First-principles data

| compound | space group | case | theory | remark | average DOS within approximately ±0.4 eV of the Fermi level [states/eV per atom] |
|---|---|---|---|---|---|
| triclinic ordered NbWSe2.5Te1.5 | P1, no. 1 | Bi_Te (site 3 of 3), 1 in every 6 substituted | SCAN+rVV10 | - | 0.448 |
| hexagonal IrSnZr | P-62c, no. 190 | - | vdW-DF-cx | - | 0.384 |
| orthorhombic platinum silicide | - | - | BEEF-vdW | - | 0.271 |
| tetragonal Al3Ru4W | I4/mmm, no. 139 | Ga_Al (site 1 of 2), 1 in every 12 substituted | r²SCAN | - | 0.339 |
| hexagonal Cu2Yb | P63/mmc, no. 194 | - | PBEsol | doubtful: the average over energy may be far from the value at the Fermi level itself, and can even change the other way | 2.772 |
| trigonal N2TiW | P3m1, no. 156 | - | HSE03 | - | 0.490 |
| tetragonal AgAl4 | I4/m, no. 87 | Pb_Al (site 1 of 2), 1 in every 32 substituted | PBEsol | - | 0.384 |
| La3GeSe2 | C2/m | - | r²SCAN | - | 0.352 |